Within ωB97M(2)//PBE0-D3(BJ), the gas-phase reaction Hf(NMe2)3(Me-amd) → Hf(NMe2)3 + Me-amd (Me-amd: N,N'-dimethylacetamidinato) (remark: not checked against measurements) is found to have a BDE at 298 K of 481.8 kJ mol⁻¹.

Within r2SCAN + transition-state theory, interstitial H in non-crystalline Ga-Zn oxide of metal ratio Ga:Zn = 1:5 (number of atoms: 150, sample index: 4) (remark: a learned potential made the glass; not checked against measurements) is found to have a proton/deuteron diffusivity ratio (100 °C) of 1.1, a proton/deuteron diffusivity ratio (200 °C) of 1.1, a proton/deuteron diffusivity ratio (300 °C) of 1.1 and a proton/deuteron diffusivity ratio (400 °C) of 1.1.

Within r2SCAN-D4//ωB97X-D3(BJ), the gas-phase dissociative ionization e⁻ + HfF2(NMe2)2 → HfF2(NMe2) + NMe2⁺ + 2 e⁻ (remark: not checked against measurements; a ground state's spin is unsure; the ion is taken intact, though it has a lower isomer) is found to have a 0 K thermochemical limit for the reaction of 12.39 eV.

the gas-phase reaction TaCl4(NSi2H6) → TaCl4 + NSi2H6 (NSi2H6: disilylamido) was studied in CCSD(T)//PBE0-D3(BJ) (remark: not checked against measurements), where its BDE at 298 K equals 384.3 kJ mol⁻¹.

Within transition-state theory on optB88-vdW//r2SCAN+rVV10, the reaction O-H* + MoCl5 → O-MoCl4* + HCl at a full inhibitor layer of (dimethylamino)trimethylsilane (bound by SiMe3(NMe2) + H* → SiC3H9* + C2H7N; 2.8 per nm²) on Cu2O(100) with 5.6 bridging OH/nm² (model of native copper oxide) (at a gas pressure of 10 Pa, in a 1.43 nm² simulation cell) (remark: not checked against measurements; an unconfirmed saddle; its electronic state is in doubt; the adsorbed precursor is ionized, so this holds only at about one per cell; with estimated vibrations) is found to have an Arrhenius activation energy Ea with the adsorbed state as initial state, T = 400 °C of 2.28 eV and a log10 of the rate constant from the adsorbed state in s⁻¹ at 400 °C of -4.4.

The recoil ejection of H from the surface of α-cristobalite SiO2(101) with 4.9 single silanols per nm² (kick along the outward normal to the H atom, which has 1 H-O bond to the surface and is outermost, 1.63 nm² cell at 0 K) was studied in r2SCAN molecular dynamics (remark: not checked against measurements), where its Eth for recoil ejection equals 7.23 eV and its ratio of threshold recoil energy to frozen-atom removal energy equals 1.30.

gaseous Ni(tmeda)(CH3O)Cl (tmeda: tetramethylethylenediamine) was studied in PW6B95-D3(BJ)//ωB97X-D3(BJ), where its singlet–triplet gap (ES − ET) equals 27.4 kJ mol⁻¹.

gaseous AlCl2(SMe) (name: dichloro(methanethiolato)aluminium) was studied in ωB97M-V//ωB97X-D3(BJ), where its Al 3s character of the added electron's orbital in the geometry-optimised anion equals 33 %, its Al 3p character of the added electron's orbital in the geometry-optimised anion equals 29 %, its Cl 3p character of the added electron's orbital in the geometry-optimised anion equals 14 %, its S 3p character of the added electron's orbital in the geometry-optimised anion equals 12 %, its share of the attached electron's orbital in the relaxed anion not accounted for by the isolated atoms' occupied shells equals 10 % and its RMS orbital radius of the additional electron in the relaxed negative ion equals 2.1 Å.